Crystal & System & Theory & Remark & Mean length of the stretching bonds [Å] \\
\hline
α-cristobalite SiO2(101) with 4.9 single silanols per nm² & band of the O-H stretch of weakly hydrogen-bonded OH bonded to Si (the highest in wavenumber of 3 such; one mode per cell) at the reacting site after the step O-H* + HfCp2Cl2 → O-Hf(C5H5)2Cl* + HCl, 1.6 nm² cell & rev-vdW-DF2 & the product may have lower forms & 0.973 \\